First-principles data

Na<sub>2</sub>MgP [P4/nmm]; r²SCAN; formation energy from the elements: -0.55 eV/atom
HgCdI<sub>4</sub> (cadmium tetraiodomercurate(II)) [P-4m2]; vdW-DF-cx; formation energy from the elements: -0.38 eV/atom
Li<sub>2</sub>Pb<sub>2</sub>O<sub>5</sub> [C2/m]; r²SCAN; formation energy from the elements: -1.30 eV/atom
Tc<sub>2</sub>BH [P-3m1]; r²SCAN; formation energy from the elements: 0.01 eV/atom
Th<sub>3</sub>C<sub>2</sub>Te [P-3m1]; GGA-PBEsol; formation energy from the elements: -0.66 eV/atom
Ag<sub>3</sub>VO<sub>4</sub> (silver orthovanadate) [Pmn2<sub>1</sub>]; r²SCAN; formation energy from the elements: -1.24 eV/atom
Rb2KGe3Cl9 [P21/m]; r2SCAN+rVV10; formation energy from the elements: -1.56 eV/atom
Ca<sub>6</sub>Zn<sub>3</sub>Ga<sub>5</sub> [Pmm2]; r2SCAN+rVV10; formation energy from the elements: -0.45 eV/atom
Cs<sub>2</sub>YAcS<sub>4</sub> [P2/m]; GGA-PBEsol; formation energy from the elements: -1.88 eV/atom
Zr<sub>5</sub>Ti<sub>9</sub>S<sub>28</sub> [P2/m]; r2SCAN+rVV10; formation energy from the elements: -1.60 eV/atom
RbNaSO<sub>4</sub> [I-4]; r2SCAN+rVV10; formation energy from the elements: -1.98 eV/atom
jagüéite (Cu<sub>2</sub>Pd<sub>3</sub>Se<sub>4</sub>); r²SCAN; formation energy from the elements: -0.29 eV/atom
CsRu<sub>4</sub>P<sub>2</sub> [Cmmm]; GGA-PBE; formation energy from the elements: -0.28 eV/atom
LiAsTe<sub>2</sub> [Cc]; r²SCAN; formation energy from the elements: -0.42 eV/atom
CeZr<sub>2</sub>O<sub>6</sub> [Pca2<sub>1</sub>]; r²SCAN; formation energy from the elements: -3.68 eV/atom
NaFe2Al6Si3 [P6/mmm]; GGA-PBE; formation energy from the elements: -0.26 eV/atom
LuSbTe [P4/nmm]; GGA-PBEsol; formation energy from the elements: -1.00 eV/atom
Sr<sub>4</sub>Ga(CN<sub>2</sub>)N<sub>3</sub> [P2<sub>1</sub>/c]; r²SCAN; formation energy from the elements: -0.88 eV/atom
NaNbMoO<sub>6</sub> [P2<sub>1</sub>]; r²SCAN; formation energy from the elements: -2.43 eV/atom
Li<sub>2</sub>TlCu<sub>2</sub>Te<sub>3</sub> [P-4m2], ISPIN = 1; r²SCAN; formation energy from the elements: -0.49 eV/atom
Mg(BF<sub>4</sub>)F [Cmc2<sub>1</sub>]; r2SCAN+rVV10; formation energy from the elements: -3.39 eV/atom
ZrTiO<sub>4</sub> (zirconium titanate) [Pnc2]; r²SCAN; formation energy from the elements: -3.50 eV/atom [experiment: ZrTiO4 (Pbcn): formation enthalpy = -2024.1 kJ/mol (298 K)]
Sr<sub>2</sub>LaN<sub>2</sub> [P-3m1]; optB86b-vdW; formation energy from the elements: -1.00 eV/atom
Ba<sub>2</sub>FeIO<sub>6</sub> [Fm-3m]; r²SCAN; formation energy from the elements: -1.83 eV/atom